First-principles data

| Formula | Symmetry | Theory | Shear modulus [GPa] | Young's modulus [GPa] |
|---|---|---|---|---|
| Dy-Au-Bi compound Dy$_{2}$AuBi$_{4}$ | No. 115 | r²SCAN+rVV10 | 27 | 72 |
| MgLi$_{2}$SiO$_{4}$ | No. 7 | DFT-r2SCAN | 52 | 131 |
| Ag2Al3 | Immm | DFT-r2SCAN | 29 | 79 |
| cadmium indium oxide (Cd$_{2}$In$_{2}$O$_{5}$) | No. 46 | DFT-r2SCAN | 35 | 98 |
| Na6ScTa3Si6O24 | P1 | r²SCAN+rVV10 | 63 | 158 |
| Zr-Rh-Zn compound ZrRhZn | No. 63 | DFT-r2SCAN | 61 | 163 |
| Ru3TbB2 | P6/mmm | DFT-r2SCAN | 112 | 290 |
| Sc2TiN3 | P-3m1 | DFT-r2SCAN | 187 | 445 |